Mn1 Se2 Tl1 (P6_3/mmc, #194)
functional: r²SCAN
volume: 23.9 Å³/atom